{"compound": "Ru (ruthenium metal)", "space_group": "Fm-3m", "system": "stretched along [111] with all other stress components relaxed to a constant 8 GPa hydrostatic pressure, stress and strain in excess of their hydrostatic values", "method": "r²SCAN", "remark": "past the first instability in r2SCAN", "length of the most stretched Ru–Ru bond at 20% tensile strain [Å]": 2.999, "length of the most stretched Ru–Ru bond at 22.5% tensile strain [Å]": 3.044, "length of the most stretched Ru–Ru bond at 25% tensile strain [Å]": 3.089}